Calculated properties

Au3NbS3Se (R3m) (on the lattice of Ag3NbS3Se) was studied in DFT-r2SCAN, where its elastic Debye temperature equals 180.5 K.
cubic CaPbSn2O6 (Fm-3m) was studied in SevenNet-l3i5 (machine-learned potential), where its elastic Debye temperature equals 471.0 K.
Within BLYP, orthorhombic Al2STe2 (Imm2) is found to have an elastic Debye temperature of 206.7 K.
Within DFT-HSE06, rhombohedral Mg5BeSSe5 (R3) is found to have an elastic Debye temperature of 295.4 K.
LuZn2SbO6 (R3) was studied in DFT-PBEsol, where its elastic Debye temperature equals 448.6 K.
IrSnTe4 (P2/m) was studied in r2SCAN+rVV10, where its elastic Debye temperature equals 200.9 K.
tetragonal TaRh (P4/mmm) was studied in DFT-r2SCAN, where its elastic Debye temperature equals 320.5 K.
Within rev-vdW-DF2, LiGeBiSe3 (P3m1) is found to have an elastic Debye temperature of 224.8 K.
tetragonal HfNi2Zn (P4/mmm) was studied in DFT-PBEsol, where its elastic Debye temperature equals 309.3 K.
Within DFT-PBEsol, CdAl2Te4 (P-42m) is found to have an elastic Debye temperature of 189.4 K.
Within DFT-PBEsol, orthorhombic MgIn2Te4 (Ama2) is found to have an elastic Debye temperature of 158.6 K.
Within DFT-r2SCAN, rhombohedral ZnAlAsSe (R3m) is found to have an elastic Debye temperature of 338.1 K.
Within DFT-r2SCAN, orthorhombic ordered Sn0.75Si0.25O2 (C222) is found to have an elastic Debye temperature of 494.8 K.
Within DFT-r2SCAN, orthorhombic TaV2Ni6Mg3 (Cmmm) is found to have an elastic Debye temperature of 396.1 K.
Within DFT-HSE06, orthorhombic ordered Mg0.25Zn0.75S0.5Se0.5 (Pmm2) (at the lattice parameters of CdZn3S2Se2) is found to have an elastic Debye temperature of 306.2 K.
monoclinic Mg3Zn4Te7 (Cm) (at the lattice parameters of Cd3Zn4Te7) was studied in DFT-r2SCAN, where its elastic Debye temperature equals 212.3 K.